DFT results

[DFT (LDA)] Ta2Nb2C3 [R3m], Mo substituting for Nb (3-fold site), 1 in 8 (remark: doubtful: it includes the strain energy of another functional's geometry): substitution energy E_sub = 0.70 eV
[DFT (PBE)] A15 Mo3Ga [No. 223], Li at the Ga position (LiGa), 1/8 substitution: substitution energy E_sub = 1.74 eV
[optB86b-vdW] zinc-blende BeSe, Te at the Se position (TeSe), 1/27 substitution (remark: doubtful: it includes the strain energy of another functional's geometry): substitution energy E_sub = 1.22 eV
[PET-MAD-S 1.6 (machine-learned potential)] NbMoS3Se [No. 156], Te at the S position (TeS) (site 2 of 3), 1/12 substitution (remark: doubtful: it includes the strain energy of another functional's geometry): substitution energy E_sub = 0.86 eV
[PET-OMAD-S (machine-learned potential)] HfZrCu2Si4 [P4mm], Ga substituting for Si (site 1 of 3), 1 in 16: substitution energy E_sub = 0.49 eV
[DFT (PBEsol)] ZrSSe, P at the S position (PS) in a sheet, 1/12 substitution (remark: doubtful): substitution energy E_sub = 2.27 eV
[DFT (r2SCAN)] AlB2-type TiB2 [P6/mmm], V substituting for Ti, 1 in 8: substitution energy E_sub = 1.08 eV
[DFT (PBEsol)] LaAu2Si2 [No. 139], In at the Si position (InSi), biaxial ε∥ = -1% on (001), doping level 1/10: substitution energy E_sub = 0.69 eV
[DFT (PBE)] hexagonal close-packed Ru, substitutional Pt impurity (PtRu), 1/36 substitution: substitution energy E_sub = -0.03 eV
[PET-OMat-S+D3(BJ) (machine-learned potential)] ordered MoS0.25Se1.75 [No. 156], W at the Mo position (WMo) (site 2 of 4), 1/12 substitution: substitution energy E_sub = 0.39 eV
[SevenNet-0+D3(BJ) (machine-learned potential)] cubic SrF2 [No. 225], Ba at the Sr position (BaSr), 1/8 substitution: substitution energy E_sub = 0.40 eV
[MS2] CuS2 [Pa-3], Se substituting for S, 1 in 16 (remark: doubtful: it includes the strain energy of another functional's geometry): substitution energy E_sub = 0.13 eV
[DFT (LDA)] Zn3S2Se [P3m1], Cd substituting for Zn (site 6 of 6), 1 in 18 (remark: doubtful: it includes the strain energy of another functional's geometry): substitution energy E_sub = 0.63 eV
[DFT (PBE)] MoSiC2 [No. 115], In at the Mo position (InMo), 1/8 substitution (remark: doubtful: it includes the strain energy of another functional's geometry): substitution energy E_sub = 0.04 eV
[PET-OMat-S (machine-learned potential)] TiNbRu4Al2 [P4/mmm], Ga substituting for Al (site 1 of 2), 1 in 8: substitution energy E_sub = 0.59 eV
[DFT (r2SCAN)] CdZn2Te3 [P63mc], Al substituting for Zn (site 1 of 2), 1 in 12 (remark: doubtful): substitution energy E_sub = 1.20 eV
[rev-vdW-DF2] GeSb2Se4 [No. 160], Ga at the Ge position (GaGe), 1/4 substitution (remark: doubtful): substitution energy E_sub = -0.14 eV
[DFT (PBEsol)] Ba2Bi2O2Se3 [C2/m], S substituting for Se (6-fold site), 1 in 9: substitution energy E_sub = 0.01 eV
[DFT (PBEsol)] zinc-blende InAs [No. 216], Zn at the In position (ZnIn), 1/16 substitution (remark: doubtful: it includes the strain energy of another functional's geometry): substitution energy E_sub = 0.45 eV
[DFT (PBE)] ordered NbAs0.25P0.75 [No. 9], Ge at the P position (GeP) (site 2 of 3), 1/12 substitution: substitution energy E_sub = 1.67 eV
[DFT (PBEsol)] L21 VCo2Sn, Sb at the Sn position (Sb_{Sn}), 1/8 substitution: substitution energy E_sub = 0.29 eV
[DFT (PBE)] AlBN2 [No. 156], Ge at the Al position (GeAl), 1/9 substitution: substitution energy E_sub = 5.12 eV
[SevenNet-l3i5 (machine-learned potential)] ordered Ge2.5Si0.5N4 [No. 6], Ga at the Ge position (GaGe) (site 1 of 5), 1/10 substitution: substitution energy E_sub = 0.70 eV
[SevenNet-0 (machine-learned potential)] GaAl3As4 [P-3m1], Si substituting for Al (site 2 of 2), 1 in 12: substitution energy E_sub = 0.85 eV